Simulation summary

DFT (PBEsol) gives BaMg<sub>2</sub>P<sub>2</sub>O<sub>8</sub> (P-3) ((0001) plane strained biaxially by -3%) a computed direct band gap of 5.000 eV.
PBEsol+DMFT gives TmMn<sub>2</sub>Ge<sub>2</sub> (I4/mmm) a largest paramagnetic-state d-shell local moment at long times of 2.214 μB and a largest instantaneous d-shell magnetic moment of 2.781 μB.
DFT (PBEsol) predicts that B1 yttrium monoselenide (under uniaxial strain of +1.6% in the [001] direction, other dimensions fixed) has a DOS within ~0.2 eV of E<sub>F</sub> of 0.497 states/eV per atom, a ⟨v<sub>F</sub>⟩ of 8.325 10⁵ m/s, an E(ε) − E(0) of 3.362 meV per atom and a uniaxial normal stress (compression negative) of 3.131 GPa.
HSE06 hybrid DFT predicts that Ni<sub>7</sub>Ge<sub>3</sub>Si (P-6m2) has a formation energy of -0.34 eV/atom.
r2SCAN meta-GGA predicts that CeNF (R-3m) (sheared by +5.4% between the [1-100] and [0001] axes) has an E(ε) − E(0) of 9.298 meV per atom and a shearing stress of 3.812 GPa.
HSE06 hybrid DFT gives FeCu<sub>3</sub>C<sub>6</sub>N<sub>6</sub> (P-31m) ((11-20) plane strained biaxially by -1.5%) a maximum atom-resolved spin moment of 0.944 μB.
LDA (VWN) gives PdPb<sub>4</sub> (Ccce) a computed energy gap of 0.00 eV.
DFT-LDA gives KSc2Cl6 (P-31m) a DOS within ~0.2 eV of E<sub>F</sub> of 1.013 states/eV per atom.
TASK gives silicon(IV) oxide (SiO<sub>2</sub>) (P6<sub>3</sub>22) (uniaxial strain ∥ [11-20]: -0.8%) a median photon energy of the optical transitions of 17.24 eV.
MACE-MPA-0 (machine-learned potential) predicts that TiCr<sub>2</sub>Pd<sub>9</sub> (P4/mmm) has a volume per atom of 15.2 Å³ per atom.
HSE06 hybrid DFT predicts that SrAuP (I-4m2) has a computed energy gap of 0.00 eV.
r2SCAN meta-GGA predicts that Cr<sub>3</sub>Te<sub>2</sub>Se<sub>2</sub> (C2/m) (NSP calculation) has a volume per atom of 18.5 Å³ per atom.
r2SCAN meta-GGA gives BaCuGa<sub>3</sub> (I4mm) ((001) plane strained biaxially by +2.4%) a DOS within ~0.2 eV of E<sub>F</sub> of 0.416 states/eV per atom, an E(ε) − E(0) of 6.204 meV per atom and a mean in-plane stress σ<sub>∥</sub> (positive = tensile) of 1.927 GPa.
SevenNet-l3i5 (machine-learned potential) gives ordered Sn<sub>0.25</sub>Ge<sub>0.75</sub>Se<sub>0.75</sub>Te<sub>0.25</sub> (Amm2) ((100) plane strained biaxially by +2%) an E(ε) − E(0) of 3.950 meV per atom and a mean in-plane stress σ<sub>∥</sub> (positive = tensile) of 1.211 GPa.
DFT (PBEsol) predicts that ordered Mg<sub>0.5</sub>Cd<sub>0.25</sub>Zn<sub>0.25</sub>O (Pm) (uniaxial strain ∥ [100]: -0.8%) has an E(ε) − E(0) of 0.311 meV per atom and a uniaxial normal stress (compression negative) of -0.761 GPa.
DFT (PBEsol) gives Nb<sub>2</sub>PtPd<sub>3</sub> (Pmm2) ((100) plane strained biaxially by -0.75%) a DOS within ~0.2 eV of E<sub>F</sub> of 0.615 states/eV per atom, an E(ε) − E(0) of 2.225 meV per atom and a mean in-plane stress σ<sub>∥</sub> (positive = tensile) of -3.082 GPa.